DFT results

Zn₂SiGeP₃Sb [No. 1] by hybrid DFT (HSE06) → Debye temperature from elastic constants 396.9 K
GaAlCu₄Ni₆ [No. 12] by HISS → electronic DOS in a window of about ±0.4 eV centered on the Fermi energy 0.239 states/eV per atom
C40 CrSi₂ (0001), t_film = 10.5 Å by DFT-LDA → work function 4.50 eV [lab value: CrSi2 (P6222): work function = 3.9 eV (approximate mid-value of reported values)]
CuSbTe (100) [No. 62], t_film = 12.8 Å by DFT (PBEsol) → surface formation energy 0.37 J m⁻²
Bi₂AuSb (101̄0) [No. 166], t_film = 5.0 Å by DFT (PBEsol) → surface formation energy 0.36 J m⁻²
Zn₂CdMg₂Te₅ (100) [No. 119], t_film = 6.7 Å by TM → ionization potential (IP) 5.34 eV
Nb₅Ta₂HfN₈ [No. 1], neutral Nb_Ta (site 1 of 2), 32-atom cell, chemical potentials of the pure elements by GAM (remark: doubtful: it includes the strain energy of another functional's geometry) → ΔE_f -0.29 eV
Ga₅In₃P₇As [No. 25], neutral In_P (site 1 of 7), 32-atom supercell by DFT (r2SCAN) (remark: doubtful) → net spin magnetisation per cell 0.222 μ_B, highest spin magnetic moment among all atomic sites 0.030 μ_B
AgKFr₂F₆ [No. 225], neutral Va_F, 30-atom supercell by DFT (PBEsol) → electronic DOS in a window of about ±0.4 eV centered on the Fermi energy 0.477 states/eV per atom
In₂Ag₇Au₃ [No. 10] by DFT-LDA → electronic DOS in a window of about ±0.4 eV centered on the Fermi energy 0.319 states/eV per atom
MnPtF6 [R-3], (10-10) surface, 6.0 Å film by DFT (r2SCAN) (remark: not the ground state) → surface formation energy 0.47 J m⁻²
Cu₄Ni₂Sc (101) [No. 139], t_film = 11.2 Å by hybrid DFT (HSE06) → theoretical energy gap 0.00 eV
Mg2Nb2O7 [C2/m], (010) surface, 4.4 Å film by optPBE-vdW → ionization potential (IP) 6.72 eV
Ir2CuO6 [P42/mnm], (100) surface, 4.5 Å film by hybrid DFT (HSE06) → electronic DOS in a window of about ±0.2 eV centered on the Fermi energy 0.252 states/eV per atom
InAlPt₂Pd₄ [No. 139] by SevenNet-0 (machine-learned potential) → Hill shear modulus 46.26 GPa, E_VRH 127.7 GPa, maximum phonon frequency at Γ (simulation cell) 188.3 1/cm, formation energy referenced to the Fm3̄m phases of Pd₆AlIn and Pt₆AlIn -20.70 meV per atom, polycrystalline Poisson's ratio ν (Hill average) 0.380, longitudinal acoustic velocity (polycrystalline average) 4.357 km/s
MgRh2In [P4/mmm], neutral In-on-Rh antisite, 32-atom cell by DFT (PBEsol) → electronic DOS in a window of about ±0.4 eV centered on the Fermi energy 0.282 states/eV per atom